r2SCAN+rVV10 gives the reaction O-H* + HfCl4 → O-HfCl3* + HCl (first ligand exchange) on dried amorphous SiO2, with strained, exposed Si and 1.4 free OH per nm² (1.45 nm² cell) (remark: one patch of a glass that a learned potential made) a d_Hf-O (new bond, final state) of 1.90 Å.